Si-I, H interstitial, -1 charge state, C_3v configuration by DFT-r2SCAN (remark: may depend on the cell's size and k-points) -> bond length H-Si (at the defect) 1.685 Å, net spin moment 0 μB
zinc-blende GaAs in F-43m, Si on As's site next to interstitial H, charge 0, nearly C3v symmetry by DFT-r2SCAN -> bond length H-Si (at the defect, 64-site cell, one k-point) 1.526 Å, net spin moment 0 μB
HfSiO₄ in I4₁/amd, tetragonal, complex formed by a H interstitial and an O monovacancy, Cs geometry, charge q = +1 by HSE06 at r2SCAN's lattice (remark: the H fills the vacancy) -> bond length H-Si (at the defect) 1.522 Å
4H-SiC in P63mc, Cl on C's site next to interstitial H, 4H polytype, charge -1, C1 but nearly Cs symmetry by DFT-r2SCAN -> bond length H-Si (the shortest at the defect) 1.492 Å, net spin moment 1 μB
Si₂N₂O in Cmc2₁, orthorhombic, complex formed by a H interstitial and a substitutional F impurity at the O site, q = -2, point group C1 by DFT-r2SCAN (remark: the structure may be metastable in r2SCAN) -> bond length H-Si (at the defect) 1.561 Å, bond length F-Si (at the defect) 1.746 Å, net spin moment 0 μB
quartz (SiO₂) in P3₂21, trigonal, complex formed by a H interstitial and a substitutional Hf impurity at the Si site, q = -1, point group C1 by HSE06 at r2SCAN's lattice -> bond length H-Si (at the defect, 72-site cell, one k-point) 1.750 Å
C in Fd-3m, Si on C's site next to interstitial H, charge -1, C3v symmetry by HSE06 at r2SCAN's lattice -> bond length H-Si (at the defect) 1.387 Å
zinc-blende SiGe, H interstitial, chemically ordered alloy, defect charge -1, point group C_3v by HSE06 at r2SCAN's lattice -> bond length H-Si (at the defect, 64-site cell, one k-point) 1.603 Å